First-principles data

Calculations on a freestanding [2-1-10]-oriented nanowire, 1.09 nm in diameter, of WC (space group P-6m2, hexagonal) (wire stoichiometry W13C13, 26 atoms in the 1D unit cell) with RPBE on rescaled r2SCAN geometries (remark: this method missed its lab check on elements' work functions) yield a work function of 4.46 eV.